Computed values

## Au3 Pt1(010) surface in C2/m, No. 12, t_film = 5.7 Å
GGA-PBEsol results
average nearest-neighbour interatomic distance: 2.723 angstrom
slab thickness between the outermost nuclei: 4.131 angstrom
shortest interatomic contact: 2.696 angstrom

## zinc-blende ZnS(110) surface, t_film = 11.4 Å
GGA-PBEsol results
average nearest-neighbour interatomic distance: 2.280 angstrom
slab thickness between the outermost nuclei: 9.773 angstrom
shortest interatomic contact: 2.247 angstrom

## B20 MnSi(001) surface, t_film = 8.9 Å
LDA results
average nearest-neighbour interatomic distance: 2.292 angstrom
slab thickness between the outermost nuclei: 7.424 angstrom
shortest interatomic contact: 2.254 angstrom

## Ga3 P1 Sb2(100) surface in Imm2, No. 44, t_film = 4.2 Å
r²SCAN results
average nearest-neighbour interatomic distance: 2.406 angstrom
slab thickness between the outermost nuclei: 2.903 angstrom
shortest interatomic contact: 2.291 angstrom